Computed values

cubic ordered Ga0.75Al0.25P in P-43m, ruthenium at the gallium position (Ru_Ga), ordered alloy by DD-RSH-CAM → zero phonon line (electron capture at charge +1) 1.47 eV, relaxation energy (electron capture at charge +1) 0.23 eV, mean phonon energy (electron capture at charge +1) 34 meV, lower bound on the Huang Rhys factor (electron capture at charge +1) 6.8, classical barrier to nonradiative capture (electron capture at charge +1) 1.67 eV, emission peak if radiative (electron capture at charge +1) 1.24 eV
InAlP2 in P-4m2, Ta on Al's site by HSE → zero phonon line (electron capture at charge +1) 1.17 eV, relaxation energy (electron capture at charge +1) 0.13 eV, emission peak if radiative (electron capture at charge +1) 1.04 eV, emission width at 300 K (electron capture at charge +1) 0.19 eV
As2Se3 in C2/m, vanadium (V, which isn't a vacancy) on As's site, on the 4i site with 6 Se neighbours at a mean 2.68 Å by DD-RSH-CAM (remark: this method missed its lab check on levels) → zero phonon line (hole capture at charge -1) 0.57 eV, relaxation energy (hole capture at charge -1) 0.21 eV, mean phonon energy (hole capture at charge -1) 21 meV, lower bound on the Huang Rhys factor (hole capture at charge -1) 10.0, classical barrier to nonradiative capture (hole capture at charge -1) 0.16 eV, emission peak if radiative (hole capture at charge -1) 0.36 eV
monoclinic Al7BN8 in Cm, titanium in an interstitial position (Ti_i), ordered alloy by HSE (remark: a lower state may be missing; the guest may have taken a host atom's site; this method missed its lab check on levels) → zero phonon line (hole capture at charge +1) 2.90 eV, relaxation energy (hole capture at charge +1) 0.76 eV, mean phonon energy (hole capture at charge +1) 85 meV, lower bound on the Huang Rhys factor (hole capture at charge +1) 8.9, classical barrier to nonradiative capture (hole capture at charge +1) 1.52 eV, emission peak if radiative (hole capture at charge +1) 2.15 eV